Simulation summary

1. GaAlAsSb (#25): DFT-HSE06 a-axis lattice constant 4.189 angstrom, b 4.193 angstrom, cell parameter along the c axis 11.78 angstrom, volumetric mass density 4.710 g/cm³, average nearest-neighbor distance 2.545 angstrom, shortest interatomic contact 2.493 angstrom
2. Co2Ni (#141), (001) facet, 10.3-Å-thick slab: BEEF-vdW (remark: doubtful) spin polarization around the Fermi energy -80.85 %
3. Y3In4 (#148): MS-B86bl density of states N(E) averaged over approximately EF ± 0.4 eV 0.635 states/eV per atom
4. TiPd (#123), (110) facet, 21.7-Å-thick slab: HISS (remark: doubtful: it includes the strain energy of another functional's geometry) γ_surf 1.93 J m⁻²
5. Hf2MnRh (#123): DFT-PBEsol density of states N(E) averaged over approximately EF ± 0.2 eV 0.277 states/eV per atom, Voigt–Reuss–Hill shear modulus 80.71 GPa, isotropic Young's modulus in the Voigt–Reuss–Hill (VRH) scheme 212.4 GPa, elastic stiffness coefficient c11 334.1 GPa, elastic stiffness coefficient c12 113.4 GPa, elastic stiffness coefficient c13 124.3 GPa
6. melilite-type Ba2CoGe2O7, neutral Co-on-Ge antisite, calculated in a cell of 24 atoms: DFT-HSE06 (remark: doubtful) calculated widest gap in the density of states around EF 0.863 eV
7. Heusler FeCo2Ga, substitutional W on the Ga site, 1-in-8 replacement: DFT-r2SCAN a-axis lattice constant 5.702 angstrom, average distance from the dopant site to its 8 nearest neighbors 2.455 angstrom, ΔV_atom/V_atom 1.626 %
8. VMo2CrN4 (#187), (11-20) facet, 5.5-Å-thick slab: DFT (LDA) density of states N(E) averaged over approximately EF ± 0.2 eV 0.692 states/eV per atom
9. ZrBr2I2 (#2), substitutional Ta on the Zr site, 1-in-6 replacement: r2SCAN+D3(BJ) a-axis lattice constant 7.004 angstrom, b 7.674 angstrom, cell parameter along the c axis 7.675 angstrom, average distance from the dopant site to its 2 nearest neighbors 2.440 angstrom, ΔV_atom/V_atom -0.934 %
10. Ba2ZrTiO6 (#99), neutral native Zr interstitial, 30 atoms per supercell, pure elements as reference: DFT-HSE06 (remark: doubtful: it includes the strain energy of another functional's geometry) defect formation enthalpy ΔHf 6.49 eV
11. Hf4CuGaC2 (P-6m2), neutral Hf vacancy (site 1 of 2), 32-atom cell: r2SCAN+SOC density of states N(E) averaged over approximately EF ± 0.4 eV 0.515 states/eV per atom
12. Cr2GaSe4 (#227), neutral native Se interstitial, calculated in a cell of 28 atoms: MS-PBEl density of states N(E) averaged over approximately EF ± 0.4 eV 0.280 states/eV per atom, spin polarization around the Fermi energy 15.62 %, net spin magnetisation per cell 24.45 μ_B, largest local spin magnetic moment μ_spin 3.218 μ_B
13. MgMnBi2S4Br2 (C2/m): PBEsol+U (remark: not the ground state) largest local spin magnetic moment μ_spin 4.579 μ_B
14. SiN2 (#205), substitutional Mg on the Si site, 1-in-16 replacement: PET-OMat-S (machine-learned potential) substitutional energy 2.75 eV
15. YAlCO (P63mc): DFT-PBEsol (remark: without LO-TO splitting) maximum zone-center phonon frequency (no LO-TO splitting) 772 cm-1
16. Zr2Si (#139), (100) facet, 5.8-Å-thick slab: DFT-PBEsol γ_surf 2.03 J m⁻²